First-principles data

| formula | symmetry | system | theory | remark | result | expt. |
|---|---|---|---|---|---|---|
| Na2GeSiS4 | Pmn2_1 | start: r²SCAN | GW (G₀W₀@r2SCAN) | - | computed bandgap energy 3.6 eV | - |
| brownmillerite (Ca2FeAlO5) | - | - | r2SCAN+U | - | E_f -2.9 eV atom⁻¹ | formation enthalpy -5070 kJ/mol for Ca4Al2Fe2O10 (298 K) |
| PtAlSi | P4_2/mmc | - | r2SCAN | - | mean atomic volume 16 Å3/atom | - |
| ScSeS(001) | Pnma | - | r2SCAN+rVV10 | - | work function 6.1 eV | - |
| MgGa2SnN4 | Pc | - | HSE06 | - | E_f -0.4 eV atom⁻¹ | - |
| Ta2Co2AlGe | P-4m2 | - | r2SCAN | - | rms Fermi velocity 2.20 10⁵ m/s; a-axis plasma frequency 2.68 eV; plasma frequency along the b axis 2.68 eV; ωp (E ∥ c) 2.94 eV | - |
| ferroelectric LiNbO3 | R3c | - | HSE06 | - | computed smallest direct gap 5.10 eV | smallest direct gap 3.9 eV (single crystal, 298 K, direct transition) |
| Ca2Ir2Al(11-1) | C2/c | - | RPBE | on (11−1), nearest to Ir | Ea(N2(g) dissociative adsorption, RPBE) 1.64 eV; RPBE energy barrier for N2 dissociation from the molecularly adsorbed state 2.44 eV; N2 dissociation TS energy (RPBE) 1.64 eV; RPBE dissociative adsorption energy of N2 (adjacent fragments) -0.03 eV | - |
| Ru9Al7 | Pm-3m | - | PBEsol | - | E_f -0.5 eV atom⁻¹ | - |
| Ba8Cu3(HAsO4)(AsO4)6(SO4) | P1 | - | r2SCAN+U | the magnetic order is undecided | magnetization M 0.0 μB/atom | - |
| Ru5ZnAl7 | P-1 | - | r2SCAN | - | signed spin polarisation of the current (majority +, minority −) 0.00 %; lowest intraband plasma frequency over all polarization directions 2.50 eV; largest principal plasma frequency 3.40 eV; bulk resistivity times mean free path, ρ0λ 25.3 10⁻¹⁶ Ω m²; resistivity–mean free path product along the most favorable axis 21.9 10⁻¹⁶ Ω m²; resistivity–mean free path product along the least favorable axis 33.0 10⁻¹⁶ Ω m² | - |
| Ti6PdGe | Pm-3 | - | r2SCAN | - | E_f -0.4 eV atom⁻¹ | - |